DFT results

Crystal; Space group; System; Method; Result
nickel aluminum phosphide (Ni₈Al₂P); Immm, #71; -; r²SCAN; "unit-cell parameter a 4.000 angstrom; unit cell dimension b 5.082 angstrom; lattice parameter c 12.11 angstrom; density ρ 7.478 g/cm^3; mean distance to the closest neighbouring atom 2.283 angstrom; minimum first-shell distance around P 2.122 angstrom"
BaBi2Al2O7; R32; -3% uniaxial strain along [0001]; HSE06; "unit-cell parameter a 5.553 angstrom; lattice parameter c 23.53 angstrom; density ρ 5.717 g/cm^3; mean distance to the closest neighbouring atom 1.884 angstrom; minimum first-shell distance around Al 1.726 angstrom; d_max from Al to its first coordination shell 1.764 angstrom"
Ir₃Se₂Te₄; C2/m, #12; [100] axis strained uniaxially by +1.5%; r²SCAN; "unit-cell parameter a 19.87 angstrom; unit cell dimension b 3.929 angstrom; lattice parameter c 5.247 angstrom; density ρ 10.10 g/cm^3; mean distance to the closest neighbouring atom 2.584 angstrom; minimum first-shell distance around Te 2.611 angstrom"
RuNi₄Al₅ intermetallic; P4/mmm, #123; [001] axis strained uniaxially by +0.75%; r²SCAN; "unit-cell parameter a 2.919 angstrom; lattice parameter c 14.21 angstrom; density ρ 6.457 g/cm^3; mean distance to the closest neighbouring atom 2.500 angstrom; minimum first-shell distance around Ni 2.488 angstrom; d_max from Ni to its first coordination shell 2.919 angstrom"
zirconium ruthenium silicide (ZrRuSi); Pnma, #62; [001] axis strained uniaxially by -2.4%; r²SCAN; "unit-cell parameter a 6.571 angstrom; unit cell dimension b 4.139 angstrom; lattice parameter c 7.087 angstrom; density ρ 7.594 g/cm^3; mean distance to the closest neighbouring atom 2.565 angstrom; minimum first-shell distance around Ru 2.429 angstrom"
ScAl2GaN4; Cmmm; -; HSE06; "unit-cell parameter a 5.946 angstrom; unit cell dimension b 8.406 angstrom; lattice parameter c 2.997 angstrom; density ρ 4.981 g/cm^3; mean distance to the closest neighbouring atom 2.084 angstrom"
As₄In₇N₂P; Imm2, #44; under 4.5 GPa; r²SCAN; "unit-cell parameter a 4.030 angstrom; unit cell dimension b 4.032 angstrom; lattice parameter c 38.84 angstrom; density ρ 6.117 g/cm^3; mean distance to the closest neighbouring atom 2.411 angstrom; minimum first-shell distance around As 2.550 angstrom"
tin lead silicide (Sn₃Pb₂Si₃); P3m1, #156; under 2 GPa; r²SCAN; "unit-cell parameter a 4.350 angstrom; lattice parameter c 14.35 angstrom; density ρ 6.037 g/cm^3; mean distance to the closest neighbouring atom 2.608 angstrom; minimum first-shell distance around Pb 2.660 angstrom; d_max from Pb to its first coordination shell 2.890 angstrom"
Ni₁₀Se₄SiSn; Cmmm, #65; [001] axis strained uniaxially by -2.4%; r2SCAN+rVV10; "unit-cell parameter a 5.158 angstrom; unit cell dimension b 17.98 angstrom; lattice parameter c 5.000 angstrom; density ρ 7.517 g/cm^3; mean distance to the closest neighbouring atom 2.359 angstrom; minimum first-shell distance around Ni 2.314 angstrom"
HfTi2N; Cmc21; -; r²SCAN; "unit-cell parameter a 3.125 angstrom; unit cell dimension b 15.38 angstrom; lattice parameter c 4.946 angstrom; density ρ 8.052 g/cm^3; mean distance to the closest neighbouring atom 2.125 angstrom"
Al₄AsGa₂P₅; P3m1, #156; -3% (0001) biaxial strain; HSE06; "unit-cell parameter a 3.773 angstrom; lattice parameter c 19.34 angstrom; density ρ 3.324 g/cm^3; mean distance to the closest neighbouring atom 2.337 angstrom; minimum first-shell distance around Al 2.330 angstrom; d_max from Al to its first coordination shell 2.371 angstrom"
Mg₄Se₅Sn₃Te₂; R3m, #160; -; r²SCAN; "unit-cell parameter a 4.118 angstrom; lattice parameter c 71.57 angstrom; density ρ 5.230 g/cm^3; mean distance to the closest neighbouring atom 2.880 angstrom"
rubidium potassium phosphide (RbK₅P₂); P3m1, #156; -; PBEsol; "unit-cell parameter a 5.640 angstrom; lattice parameter c 10.08 angstrom; density ρ 2.051 g/cm^3; mean distance to the closest neighbouring atom 3.292 angstrom"
In2Al6Sb5As3; P3m1; -1% biaxial strain in the (0001) plane; r²SCAN; "unit-cell parameter a 4.254 angstrom; lattice parameter c 28.48 angstrom; density ρ 4.557 g/cm^3; mean distance to the closest neighbouring atom 2.585 angstrom; minimum first-shell distance around As 2.459 angstrom; d_max from As to its first coordination shell 2.659 angstrom"
hafnium zirconium oxide (Hf₃ZrO₈); P4̄m2, #115; -; r²SCAN; "unit-cell parameter a 3.571 angstrom; lattice parameter c 10.37 angstrom; density ρ 9.473 g/cm^3; mean distance to the closest neighbouring atom 2.058 angstrom; minimum first-shell distance around Zr 2.067 angstrom; d_max from Zr to its first coordination shell 2.067 angstrom"
Al₃GaMn₄Nb₄Ru₄; P4̄3m, #215; -; r²SCAN; "unit-cell parameter a 6.084 angstrom; density ρ 8.453 g/cm^3; mean distance to the closest neighbouring atom 2.624 angstrom"